DFT results

hafnon (hafnium orthosilicate) by GLLB-SC -> hole mass (harmonic mean over directions) 2.431 m_e